Simulation summary

- FeMnB2 (No. 38), (001) plane strained biaxially by +4.5%: DFT-PBEsol minimum optical phonon frequency ω_min at the Γ point (imaginary modes negative) 225.3 cm-1
- MoV2HfO6 (No. 146): PET-OMat-S (machine-learned potential) minimum optical phonon frequency ω_min at the Γ point (imaginary modes negative) 149.6 cm-1
- CaMgAl (P4/nmm), at 2 GPa: DFT-PBEsol minimum optical phonon frequency ω_min at the Γ point (imaginary modes negative) 118.9 cm-1
- PdGa5 (P-62m): DFT-HSE06 minimum optical phonon frequency ω_min at the Γ point (imaginary modes negative) 33.07 cm-1
- NiCoIr2 (No. 119): PET-OMat-S (machine-learned potential) minimum optical phonon frequency ω_min at the Γ point (imaginary modes negative) 136.5 cm-1
- Na3SH (No. 221): DFT (LDA) minimum optical phonon frequency ω_min at the Γ point (imaginary modes negative) 105.5 cm-1
- Al3Ba3Ge2SbO14 (No. 150), lattice fixed to that of Ba3Ga3Ge2SbO14: DFT-PBEsol minimum optical phonon frequency ω_min at the Γ point (imaginary modes negative) 77.25 cm-1, mean clamped-ion dielectric constant 3.396, mean long-wavelength refractive index 1.843, double refraction (n_e − n_o) 0.002
- ZrHfGe2O8 (No. 65): PET-MAD-S 1.6 (machine-learned potential) minimum optical phonon frequency ω_min at the Γ point (imaginary modes negative) 81.92 cm-1
- InHgCuTe3 (No. 8): DFT-PBEsol minimum optical phonon frequency ω_min at the Γ point (imaginary modes negative) 29.23 cm-1, directionally averaged lattice thermal conductivity κ_L at 300 K 2.440 W m⁻¹ K⁻¹, average lattice thermal conductivity of the isotopically pure crystal at 300 K 2.453 W m⁻¹ K⁻¹
- Mo2W2SSe7 (No. 156): rVV10 minimum optical phonon frequency ω_min at the Γ point (imaginary modes negative) 14.50 cm-1
- Cd4SSe3 (I-42m): DFT-r2SCAN minimum optical phonon frequency ω_min at the Γ point (imaginary modes negative) 44.37 cm-1
- ordered Mg0.6Hg0.4Se (No. 160), lattice fixed to that of Cd3Hg2Se5: DFT-PBEsol minimum optical phonon frequency ω_min at the Γ point (imaginary modes negative) 18.96 cm-1
- ordered MgS0.8Te0.2 (No. 119): DFT-r2SCAN minimum optical phonon frequency ω_min at the Γ point (imaginary modes negative) 54.20 cm-1, mean clamped-ion dielectric constant 4.082, mean long-wavelength refractive index 2.020, double refraction (n_e − n_o) -0.004
- TiAuIn2 (P4/mmm), -3.6% uniaxial strain along [001], other dimensions held: DFT-HSE06 minimum optical phonon frequency ω_min at the Γ point (imaginary modes negative) 62.50 cm-1
- PtCaH4 (No. 71): DFT-PBEsol minimum optical phonon frequency ω_min at the Γ point (imaginary modes negative) 99.90 cm-1
- VGaFe2 (P4/mmm): SevenNet-l3i5 (machine-learned potential) minimum optical phonon frequency ω_min at the Γ point (imaginary modes negative) 92.38 cm-1
- Cu3AlS4 (I-42m), +2.25% uniaxial strain along [001]: DFT-PBEsol minimum optical phonon frequency ω_min at the Γ point (imaginary modes negative) 94.62 cm-1
- CuHfP (No. 187): DFT-PBEsol minimum optical phonon frequency ω_min at the Γ point (imaginary modes negative) 127.1 cm-1
- NaIF6 (No. 148): vdW-DF-C09 minimum optical phonon frequency ω_min at the Γ point (imaginary modes negative) 89.91 cm-1
- K2PbF2Cl2 (I4/mmm): SevenNet-l3i5 (machine-learned potential) minimum optical phonon frequency ω_min at the Γ point (imaginary modes negative) -66.87 cm-1
- W2Re (Cmmm): DFT-r2SCAN minimum optical phonon frequency ω_min at the Γ point (imaginary modes negative) 90.46 cm-1
- WMo5 (C2/m): EAM (force field) minimum optical phonon frequency ω_min at the Γ point (imaginary modes negative) 147.0 cm-1
- PtGe2 (Fm-3m): DFT-r2SCAN minimum optical phonon frequency ω_min at the Γ point (imaginary modes negative) 162.4 cm-1
- HgCu2O4 (No. 141): DFT-r2SCAN minimum optical phonon frequency ω_min at the Γ point (imaginary modes negative) 15.07 cm-1, directionally averaged lattice thermal conductivity κ_L at 300 K 6.690 W m⁻¹ K⁻¹, basal-plane (⊥ c) lattice thermal conductivity at T = 300 K 9.890 W m⁻¹ K⁻¹, average lattice thermal conductivity of the isotopically pure crystal at 300 K 6.830 W m⁻¹ K⁻¹